Simulation summary

compound; symmetry; method; result; experiment
potassium palladium silicide (KPd2Si2); I4/mmm; DFT-r2SCAN; "mass density 5.45 g/cm3; cohesive energy per atom 4.05 eV per atom; density of states at the Fermi level 0.412 per eV per atom"; -
Li6NiZn2Si3; Imm2; DFT-PBEsol; "mass density 3.50 g/cm3; density of states at the Fermi level 0.22 per eV per atom"; -
actinium nickel chloride (Ac2Ni2Cl); P-6m2; r2SCAN+rVV10; "mass density 7.95 g/cm3; signed distance to the hull of all other phases (positive above) 7 meV atom⁻¹; cohesive energy per atom 4.72 eV per atom; density of states at the Fermi level 0.75 per eV per atom"; -
cesium cadmium arsenide (Cs2Cd6As5); I4/mmm; DFT-r2SCAN; "mass density 5.82 g/cm3; signed distance to the hull of all other phases (positive above) 29 meV atom⁻¹; cohesive energy per atom 2.07 eV per atom; density of states at the Fermi level 0.33 per eV per atom"; -
alpha-Mg2P2O7; P21/c; DFT-r2SCAN; "mass density 3.09 g/cm3; signed distance to the hull of all other phases (positive above) -24 meV atom⁻¹; cohesive energy per atom 5.51 eV per atom"; density 3.06 g/cm³ (monoclinic)
sodium lithium hydride (NaLi2H3); C2/m; DFT-r2SCAN; "mass density 1.10 g/cm3; signed distance to the hull of all other phases (positive above) 42 meV atom⁻¹; cohesive energy per atom 2.24 eV per atom"; -
iodyl fluoride (IO2F); P212121; r2SCAN+D4; "mass density 5.08 g/cm3; signed distance to the hull of all other phases (positive above) -20 meV atom⁻¹"; -
cesium zinc oxide (Cs2ZnO2); I4/mmm; DFT-r2SCAN; "mass density 4.50 g/cm3; signed distance to the hull of all other phases (positive above) 31 meV atom⁻¹; cohesive energy per atom 3.11 eV per atom"; -